1. (110)-oriented CoCuAl surface (space group F-43m), 3.9-Å-thick slab: optB86b-vdW density of states N(E) averaged over approximately EF ± 0.2 eV 1.012 states/eV per atom
2. (11-20)-oriented TlIn surface (space group R-3m), 8.7-Å-thick slab: r2SCAN meta-GGA density of states N(E) averaged over approximately EF ± 0.2 eV 0.536 states/eV per atom